Crystal & Space group & Case & Theory & Remark & Result \\
\hline
Ca$_{4}$P$_{6}$N$_{12}$S & I$\bar{4}$3m & - & r²SCAN & without LO-TO splitting & highest phonon wavenumber at q = 0 (without LO–TO splitting) 1243 cm⁻¹ \\
Lu$_{7}$YO$_{12}$ & I2$_{1}$2$_{1}$2$_{1}$ & at 300 kelvin & r²SCAN & - & κ$_{L}$,a 12 W/(m K); b-direction phonon thermal conductivity k$_{ph}$ 12 W/(m K); κ$_{lat}$ (c axis) 12 W/(m K) \\